First-principles data

Compound, Space group, Method, DOS near EF (about ±0.2 eV) [states/eV per atom]
YGe3, Cmcm, HSE03, 0.270